The reaction C2H5* → C2H5(g) (desorption of a radical) at a surface N atom on otherwise H-covered AlN(000-1) (H on three top atoms in four, a neighbouring N bears H, 1.00 nm² cell) was studied in r²SCAN+rVV10, where its initial-state length of the breaking N–C bond equals 1.50 Å.